forsterite (dimagnesium silicate) (-3% uniaxial strain parallel to [100]) was studied in DFT-PBEsol, where its me* equals 0.41 m₀.
NdAl2BO6 [R32] was studied in DFT-PBEsol (remark: not the ground state), where its ρ_calc equals 5.233 g/cm³, its average distance from each atom to its closest neighbor equals 1.700 Å, its unit-cell edge length a equals 4.923 Å, its c-axis lattice parameter equals 13.84 Å and its mean distance between the neodymium site and the 3 closest atoms equals 2.150 Å.